PET-MAD predicts that the (0001) surface of LaAlSi2 [P-3m1] has a transition-state energy for splitting H2 by a learned potential, which relaxed the structures of 0.67 eV, an adsorption energy of whole H2 by a learned potential, which relaxed the structures of -0.07 eV and an energy of H2's fragments side by side by a learned potential, which relaxed the structures of -0.02 eV.

PET-MAD gives the (0001) facet of In₂Hf₄N₃ [#166] a transition-state energy for splitting H2 by a learned potential, which relaxed the structures of 0.91 eV and an energy of H2's fragments side by side by a learned potential, which relaxed the structures of 0.52 eV.

PET-MAD gives the (101) facet of CoNiGe₂ [#31] a transition-state energy for splitting H2 by a learned potential, which relaxed the structures of 0.03 eV, an adsorption energy of whole H2 by a learned potential, which relaxed the structures of -0.09 eV and an energy of H2's fragments side by side by a learned potential, which relaxed the structures of -0.01 eV.